Calculations on monoclinic Cu₇Si₂ (C2/c, no. 15) with r2SCAN yield a D_calc of 7.96 g cm⁻³, an energy above the lowest-energy combination of other phases of 40 meV per atom, a cohesive energy per atom of 4.10 eV atom⁻¹ and a total DOS at the Fermi energy of 0.28 per eV per atom.

Calculations on hexagonal Bi₂W₃O₁₂ (P6₃, no. 173) with r²SCAN+U+rVV10 yield a D_calc of 6.91 g cm⁻³ and an energy above the lowest-energy combination of other phases of 71 meV per atom.

With r²SCAN+rVV10, we obtain for an orthorhombic CaHg₂Cd₃F₁₂(001) slab (Pmm2, no. 25) a surface energy σ of 0.73 J m⁻².

With r2SCAN, we obtain for cubic Th₃Pd₂₀Ge₆ (Fm-3m, no. 225) a bulk elastic modulus of 160 GPa.

With r2SCAN, we obtain for neutral V_Cu in tetragonal Ag₂CuNbTe₄ (P-42m, no. 111) a vacancy-induced change in total magnetic moment of 0.00 μ_B.

Calculations on tetragonal Ba₃CaLa₂Fe₆O₁₆ (P4mm, no. 99) with r²SCAN+U yield a magnetic moment of 0.00 Bohr magnetons per atom.

With r2SCAN, we obtain for Nb₄AlC₃ MAX phase a magnetic moment of 0.00 Bohr magnetons per atom.

Calculations on Sr4Ti5O14 (C2/m) with r²SCAN+U yield a computed band gap of 2.43 eV.

With rev-vdW-DF2, we obtain for monoclinic Ga₃Te₂Se (Cm, no. 8) a formation energy of -0.40 eV atom⁻¹.

Calculations on CdSn2F9 (P-1) with HSEsol yield a formation energy of -2.51 eV atom⁻¹.

With HSE06, we obtain for orthorhombic GaSnSbO₆ (Pnc2, no. 30) a computed band gap of 3.32 eV.

Calculations on RuIr4 (I4/m) with r2SCAN yield a magnetic moment of 0.00 Bohr magnetons per atom.